{"compound": "aluminium selenide", "space_group": "I41md", "method": "HSE06", "calculated band gap E_g [eV]": 3.55, "experiment": "Al2Se3 (α): band gap = 3.1 eV"}
{"compound": "BeCo2Si", "space_group": "P4/mmm", "method": "LDA", "formation energy [eV per atom]": -0.64}
{"compound": "Sr2CdSb2", "space_group": "Cmc21", "method": "GLLB-SC", "calculated band gap E_g [eV]": 1.36}
{"compound": "ScZr2NbC4", "space_group": "P2/m", "method": "r2SCAN", "mean atomic volume [Å³/atom]": 12.4}